AlHgCuTe3 in C222, interstitial hydrogen by r2SCAN+rVV10, against HSE06's band edges => donor energy level below the bottom of the conduction band 0.78 eV, acceptor level above the VBM 0.44 eV, deepest defect level measured from the nearest band edge 0.44 eV, formation energy of interstitial H⁺ with the Fermi level at the valence band maximum 1.27 eV
In2Ba3Te4 in P-3m1, tellurium monovacancy by r2SCAN+rVV10, against HSE06's band edges => donor energy level below the bottom of the conduction band 0.82 eV, deepest defect level measured from the nearest band edge 0.46 eV
Al2BeSiN4 in Pc, interstitial cobalt by r2SCAN, against HSE06's band edges => donor energy level below the bottom of the conduction band 2.35 eV, acceptor level above the VBM 4.57 eV, deepest defect level measured from the nearest band edge 2.35 eV
β-NbBiO4, zinc on the bismuth site by r2SCAN, against HSE06's band edges => donor energy level below the bottom of the conduction band 3.13 eV, deepest defect level measured from the nearest band edge 0.71 eV, ionisation energy of the Zn acceptor (EA − E_VBM) 0.71 eV
Bi2GeTeO8 in P-1, interstitial chlorine by r2SCAN, against HSE06's band edges => donor energy level below the bottom of the conduction band 1.32 eV, acceptor level above the VBM 2.78 eV, deepest defect level measured from the nearest band edge 1.32 eV
PbSrSIF in P4/nmm, interstitial hydrogen by r2SCAN, against HSE06's band edges => donor energy level below the bottom of the conduction band 0.94 eV, acceptor level above the VBM 1.23 eV, deepest defect level measured from the nearest band edge 0.94 eV, formation energy of interstitial H⁺ with the Fermi level at the valence band maximum 0.28 eV
YBa2RbTe4 in Cmmm, tellurium monovacancy by r2SCAN+rVV10, against HSE06's band edges => donor energy level below the bottom of the conduction band 0.07 eV, deepest defect level measured from the nearest band edge 0.87 eV
Pb2O3 in P21/c, lead monovacancy by r2SCAN+rVV10, against HSE06's band edges => donor energy level below the bottom of the conduction band 0.78 eV, acceptor level above the VBM 1.12 eV, deepest defect level measured from the nearest band edge 0.78 eV
InZn2LiTe4 in I-42m, interstitial hydrogen by r2SCAN+rVV10, against HSE06's band edges => donor energy level below the bottom of the conduction band 1.14 eV, acceptor level above the VBM 1.12 eV, deepest defect level measured from the nearest band edge 1.12 eV, formation energy of interstitial H⁺ with the Fermi level at the valence band maximum 1.02 eV
Mo2HgTe4 in P-3m1, interstitial hydrogen by r2SCAN+rVV10, against HSE06's band edges => donor energy level below the bottom of the conduction band 0.26 eV, acceptor level above the VBM 1.05 eV, deepest defect level measured from the nearest band edge 0.26 eV, formation energy of interstitial H⁺ with the Fermi level at the valence band maximum 0.61 eV
ZnO2 in Pa-3, copper on the zinc site by r2SCAN, against HSE06's band edges => donor energy level below the bottom of the conduction band 3.35 eV, deepest defect level measured from the nearest band edge 1.96 eV, depth of the impurity acceptor level above the top of the valence band 1.96 eV
WB6O12 in R-3, Be on B's site by r2SCAN+rVV10, against HSE06's band edges => donor energy level below the bottom of the conduction band 3.51 eV, acceptor level above the VBM 1.56 eV, deepest defect level measured from the nearest band edge 1.56 eV
ZnCdMgS3 in Cc, phosphorus on the sulfur site by r2SCAN+rVV10, against HSE06's band edges => donor energy level below the bottom of the conduction band 2.69 eV, acceptor level above the VBM 1.26 eV, deepest defect level measured from the nearest band edge 1.26 eV, peak position of the acceptor luminescence band 1.59 eV, classical capture barrier height in the configuration coordinate diagram 1.27 eV
AlLaSrGeO6 in R3, interstitial copper by r2SCAN, against HSE06's band edges => donor energy level below the bottom of the conduction band 0.75 eV, acceptor level above the VBM 4.50 eV, deepest defect level measured from the nearest band edge 2.36 eV
Cu2SrSiSe4 in I-42m, interstitial hydrogen by r2SCAN+rVV10, against HSE06's band edges => donor energy level below the bottom of the conduction band 1.45 eV, acceptor level above the VBM 0.74 eV, deepest defect level measured from the nearest band edge 0.74 eV, formation energy of interstitial H⁺ with the Fermi level at the valence band maximum 1.06 eV
Y2CF2 in P-3m1, interstitial hydrogen by r2SCAN, against HSE06's band edges => donor energy level below the bottom of the conduction band 0.33 eV, acceptor level above the VBM 1.62 eV, deepest defect level measured from the nearest band edge 0.33 eV, formation energy of interstitial H⁺ with the Fermi level at the valence band maximum -0.70 eV
ordered GaSb0.5P0.5 in I-42d, interstitial hydrogen by r2SCAN+rVV10, against HSE06's band edges => donor energy level below the bottom of the conduction band 0.96 eV, acceptor level above the VBM 0.66 eV, deepest defect level measured from the nearest band edge 0.66 eV, formation energy of interstitial H⁺ with the Fermi level at the valence band maximum 1.43 eV
ordered Mg0.25Cd0.75Te in P-43m, interstitial hydrogen by r2SCAN+rVV10, against HSE06's band edges => donor energy level below the bottom of the conduction band 0.86 eV, acceptor level above the VBM 1.14 eV, deepest defect level measured from the nearest band edge 0.86 eV, formation energy of interstitial H⁺ with the Fermi level at the valence band maximum 1.07 eV
CaIrO3-type MgSiO3, nitrogen on the oxygen site by r2SCAN, against HSE06's band edges => donor energy level below the bottom of the conduction band 5.77 eV, N defect level depth (deepest level) 2.88 eV, acceptor level above the VBM 2.88 eV
cotunnite-type SnCl2, interstitial hydrogen by r2SCAN+rVV10, against HSE06's band edges => donor energy level below the bottom of the conduction band 1.95 eV, acceptor level above the VBM 1.96 eV, deepest defect level measured from the nearest band edge 1.95 eV
BeGeP2 in Pna21, interstitial hydrogen by r2SCAN, against HSE06's band edges => donor energy level below the bottom of the conduction band 0.52 eV, acceptor level above the VBM 0.95 eV, deepest defect level measured from the nearest band edge 0.52 eV, formation energy of interstitial H⁺ with the Fermi level at the valence band maximum 1.27 eV
K3BiO in P1, interstitial H by r2SCAN, against HSE06's band edges => donor energy level below the bottom of the conduction band 0.55 eV, acceptor level above the VBM 0.58 eV, deepest defect level measured from the nearest band edge 0.55 eV, formation energy of interstitial H⁺ with the Fermi level at the valence band maximum 0.21 eV
Cu2CdSiSe4 in I-42m, interstitial H by r2SCAN, against HSE06's band edges => donor energy level below the bottom of the conduction band 0.61 eV, acceptor level above the VBM 0.91 eV, deepest defect level measured from the nearest band edge 0.61 eV, formation energy of interstitial H⁺ with the Fermi level at the valence band maximum 1.02 eV
BeSi2CN2 in I-4m2, vanadium on the beryllium site by r2SCAN, against HSE06's band edges => donor energy level below the bottom of the conduction band 0.09 eV, V defect level depth (deepest level) 1.29 eV
Sc3O4F in Pnma, interstitial hydrogen by r2SCAN, against HSE06's band edges => donor energy level below the bottom of the conduction band 2.44 eV, deepest defect level measured from the nearest band edge 2.44 eV, acceptor level above the VBM 4.06 eV, ΔE_form(H_i, q = +1, EF = E_VBM) for a H2 gas reservoir -2.56 eV
GaAgLi2SiS5 in P21, phosphorus on the sulfur site by r2SCAN, against HSE06's band edges => donor energy level below the bottom of the conduction band 2.62 eV, acceptor level above the VBM 1.43 eV, deepest defect level measured from the nearest band edge 1.43 eV, peak position of the acceptor luminescence band 1.74 eV, classical capture barrier height in the configuration coordinate diagram 1.91 eV
scheelite-type BaWO4 in I41/a, interstitial H by r2SCAN, against HSE06's band edges => donor energy level below the bottom of the conduction band 2.19 eV, acceptor level above the VBM 4.13 eV, deepest defect level measured from the nearest band edge 2.19 eV, ΔE_form(H_i, q = +1, EF = E_VBM) for a H2 gas reservoir -1.95 eV
SnHfAl2Mg2Na6O12 in C2, fluorine on the oxygen site by r2SCAN, against HSE06's band edges => donor energy level below the bottom of the conduction band 0.52 eV, deepest defect level measured from the nearest band edge 0.52 eV
BaIn2O4 in P21/c, interstitial Na by a hydrogen-like model (on r2SCAN's band mass) (remark: a hydrogen-like estimate) => donor energy level below the bottom of the conduction band 0.01 eV, deepest defect level measured from the nearest band edge 0.01 eV
AgLiSiTe3 in Cc, interstitial hydrogen by r2SCAN+rVV10, against HSE06's band edges => donor energy level below the bottom of the conduction band 1.28 eV, acceptor level above the VBM 0.55 eV, deepest defect level measured from the nearest band edge 0.55 eV, formation energy of interstitial H⁺ with the Fermi level at the valence band maximum 0.77 eV
Zr2O3Se in P21, nitrogen on the oxygen site by r2SCAN, against HSE06's band edges => donor energy level below the bottom of the conduction band 2.33 eV, acceptor level above the VBM 1.31 eV, N defect level depth (deepest level) 1.31 eV
ZrPbI6 in P-31c, interstitial hydrogen by r2SCAN+rVV10, against HSE06's band edges => donor energy level below the bottom of the conduction band 1.14 eV, acceptor level above the VBM 1.44 eV, deepest defect level measured from the nearest band edge 1.14 eV